Within rev-vdW-DF2, the reaction Rh(acac)(CO)2* → Rh(acac)(CO)* + CO* on Rh(111) precovered with 7.6 CO per nm² (1.57 nm² cell, acac: acetylacetonate) (remark: this method missed its lab check on clean surfaces' barriers) is found to have a transition-state energy relative to the adsorbed reactant of 0.30 eV, an energy of the activated complex relative to the reactant in the gas phase of -2.08 eV and a ΔE_a,app (covered − clean), with gas-phase reference states of 0.95 eV.

One impact of a neutral 50 eV Ar atom on β-Si₃N₄(0001) with NH₂ and NH coverages of 6.0 and 6.0 nm⁻² (incident along the normal, aimed at a point 0.1 Å from the highest Si atom, on a line that passes 0.52 Å from H 0.9 Å above the top and 0.98 Å from N at the top, slab at 0 K, at the moment of the greatest force on the projectile) was studied in r²SCAN molecular dynamics (remark: one trajectory, not a mean), where its net force on the projectile equals 37.1 eV/Å, its distance between the projectile and the nearest Si atom equals 1.58 Å, its height of the topmost host atom minus that of the projectile equals 0.17 Å and its E_kin,proj equals 10.02 eV.

Within harmonic transition-state theory on optB88-vdW//rev-vdW-DF2, the reaction Cu(hfac)(cod)* → Cu(cod)* + hfac* on Al-terminated θ-CuAl2(001) precovered with 1.6 CH3CH(CH2)CH3 per nm² (1.83 nm² cell, cod: 1,5-cyclooctadiene, hfac: hexafluoroacetylacetonate) (remark: the same calculation in rev-vdW-DF2 missed its lab check on clean surfaces' barriers; the layer has a lower arrangement that the search missed; the layer rearranges into a lower form than its reference; no saddle was found on the path; may be too fast, as any rise to the separated fragments isn't counted) is found to have a log10(reaction probability per collision from the gas) at 300 °C, site blocking by the layer ignored of 0.0.

Vanadium replacing Si next to a native C interstitial in 4H-SiC (space group #186) (polytype 4H, defect charge +3, Si position with 4-fold C coordination at 1.88-1.89 Å) was studied in DFT (r2SCAN), where its Si Bader charge averaged over 2 atoms located 3.0 Å from the center of the defect equals 2.73 e, its Si Bader charge averaged over 2 atoms located 3.2 Å from the center of the defect equals 2.67 e, its Si Bader charge averaged over 2 atoms located 3.3 Å from the center of the defect equals 2.73 e and its C Bader charge averaged over 2 atoms located 3.7 Å from the center of the defect equals -2.73 e.

an O vacancy with added 2 H near the interface of monoclinic HfO2(001) on amorphous SiO2 (0.2 Å into the monoclinic HfO2 from interface 1) was studied in hybrid DFT (HSE06) (remark: one site in one model; one charge is only metastable; the passivant doesn't stay bonded at the defect; the defect moves or rebonds away from this site; a nearby site is lower; a lower state of another sort isn't counted; this method missed its lab check), where its height of the +4/+3 charge-state transition level above the valence band maximum of monoclinic HfO₂ equals 5.80 eV.

Within PBEsol on HSE06 geometries, Ta replacing Hf next to Y replacing Zr in ordered Hf₀.₅Zr₀.₅O₂ (space group #7) (polar orthorhombic phase, Hf and Zr in alternate (001) planes, charge -1, spin 1/2, about C1 symmetry, nucleus: Zr with 7 O at 2.05 to 2.25 Å, 3.46 Å from the atom with the most spin) (remark: hardly checked against measurements for such a metal; the isotropic part is numerically unsure by about 3 MHz; the isotropic part lacks core polarization) is found to have a ⁹¹Zr Fermi contact term A_iso of -9.50 MHz.

one Mg adatom at the A step of Pt(111), the step with a square microfacet was studied in RPBE (remark: the same calculation in r2SCAN+rVV10 missed its lab check on barriers), where its terrace hopping barrier, upper terrace equals 0.118 eV, its energy barrier for hops parallel to the step, at its lower edge equals 0.423 eV, its step-down diffusion barrier via the hopping mechanism, relative to the upper-edge site equals 0.331 eV, its additional step-edge barrier for hopping down, taken as descent saddle energy minus terrace saddle energy equals 0.256 eV, its exchange barrier for interlayer transport down the step, measured from the upper-edge site equals 0.487 eV and its ESB for descent by exchange (descent transition state relative to terrace transition state) equals 0.412 eV.

An O atom (bonded to 2 In and 2 Zn; 2.90 Å from the defect) at an O vacancy holding one H (charge -1; as H on metal; the missing O was bonded to 1 In and 3 Zn; nearest metals Zn at 1.9 Å, Zn at 2.1 Å, In at 2.3 Å, Zn at 2.4 Å and Zn at 2.8 Å) in amorphous InZnO_x (In/Zn = 1/2) was studied in LAK on r²SCAN geometries (remark: such values missed their lab check; a learned potential made the glass; it may ionize in a larger cell; metals trap two of the electrons, and in HSE06 such forms are almost never as stable as charge +1), where its C_Q(¹⁷O) equals 2.34 MHz.

Within rev-vdW-DF2, the band of the Si-O stretch of OH bonded to Si (mixed with the motion of the slab's own bonds; bend of OH bonded to Hf and Si; 6 modes per cell) at the reacting site after the step O-H* + Hf(OiPr)4 → O-Hf(OiPr)3* + iPrOH on α-cristobalite SiO2(101) with 4.9 single silanols per nm² (1.6 nm² cell) (remark: such values missed their lab check in r2SCAN+rVV10; the product may have lower forms) is found to have a harmonic freq. (intensity-weighted avg.) of 939 cm-1.

Within transition-state theory on RPBE//r²SCAN+rVV10, the reaction N-Ta(NMe2)4* + N → N-Ta(NMe2)3(NMeCH2)* + NH (hydrogen abstraction by a radical; following N-H* + Ta(NMe2)5 → N-Ta(NMe2)4* + HNMe2; the grafted Ta is bonded to one N of the surface) on θ-TaN(0001) with 1 ML NH on the bulk-continuation N sites (0.89 nm² surface cell) (remark: not checked against measurements; its electronic state is in doubt) is found to have a log10 of the gas-surface reaction rate in s⁻¹ per free site at a reactant gas pressure of 1 Torr and 100 °C of 2.2, a log10 of the gas-surface reaction rate in s⁻¹ per free site at a reactant gas pressure of 1 Torr and 200 °C of 2.8, a log10 of the gas-surface reaction rate in s⁻¹ per free site at a reactant gas pressure of 1 Torr and 300 °C of 3.2 and a log10 of the gas-surface reaction rate in s⁻¹ per free site at a reactant gas pressure of 1 Torr and 400 °C of 3.4.

Mo replacing Ga in wurtzite GaN (charge +2, spin 1/2, about Cs symmetry, nucleus: Ga with 4 N at 1.92 to 2.03 Å, 3.27 Å from the atom with the most spin) was studied in r²SCAN on HSE06 geometries (remark: the isotropic part lacks core polarization; in a test radical the isotropic part was over 25% off the all-electron value), where its ⁶⁹Ga isotropic hyperfine coupling equals 4.70 MHz and its ⁶⁹Ga anisotropic hyperfine parameter b (A∥ = a + 2b) equals -0.67 MHz.

Within r²SCAN with semicore states, an O atom (bonded to 3 In at 2.08 to 2.18 Å) in amorphous InZnO_x (In/Zn = 2/1) (quenched sample no. 4, free of defects) (remark: such values missed their lab check; a learned potential made the glass) is found to have a C_Q(¹⁷O) of 4.48 MHz.

Ta on W's site at the ⟨100⟩ edge dislocation in W (space group Im-3m) (Burgers vector ⟨100⟩, line along ⟨011⟩, glide plane (011), one defect per 8.9 Å of line) was studied in DFT (PBEsol), where its distance between Ta and its closest neighboring atom at the core equals 2.82 Å, its q_Löwdin(Ta) at the dislocation core equals 0.13 e, its distance of the lowest-energy site from the dislocation core centre equals 3.2 Å and its percentage excess in Voronoi volume at its preferred site in the pristine core equals 18.6 %.

An O atom (bonded to 1 In and 2 Zn; to 1 In and 3 Zn without the defect; 1.85 Å from the defect) at an O vacancy (charge +2; the missing O was bonded to 2 Ga and 1 Zn; nearest metals Ga at 1.8 Å, Zn at 1.9 Å, Ga at 2.7 Å, In at 3.1 Å and Zn at 3.1 Å) in amorphous In-Ga-Zn-O (In:Ga:Zn = 1:3:6) was studied in DFT (r2SCAN) (remark: such values missed their lab check; a learned potential made the glass), where its C_Q(¹⁷O) equals 4.37 MHz and its asymmetry parameter of the nuclear quadrupole interaction equals 0.64.

A free-standing 0.66 nm thick (100) film of CoSi (space group #198) (12 atomic planes, top and bottom Co/Si-terminated and truncated 0.87 Å above the next Co/Si plane, ordered Cl adatoms on the top face at a coverage of 5.2 nm⁻², 300 K, in-plane transport along the better-conducting <100> axis) was studied in RPBE on rescaled r²SCAN geometries (remark: not checked against measurements; a lower magnetic state may have been missed; functionals differ widely on its moments; for the clean film: very sensitive to the Fermi level), where its ballistic conductance normalised by that of the bare film for the same transport direction equals 0.910.

Al(N(CH3)2)2(Me-amd) adsorbed on Al-terminated Ni2Al3(10-11) (Me-amd: N,N'-dimethylacetamidinate) was studied in rev-vdW-DF2 (remark: this method missed its lab check), where its ΔE_ads (negative for stable adsorption) equals -3.20 eV and its E_f (vs. Al(s), CH₄(g), NH₃(g), H₂(g)) equals 3.51 eV.